Simulation summary

| compound | case | method | remark | energy change on moving the solute from a substitutional site in bulk Ir to the segregation site [eV] |
|---|---|---|---|---|
| silver solute at the Σ7 CSL symmetric tilt boundary (321)[1̄11] in fcc iridium | Ir substitutional site, 3.5 Å off the boundary plane, 1 solute/0.83 nm² | DFT (r2SCAN) | this method missed its lab check | -0.31 |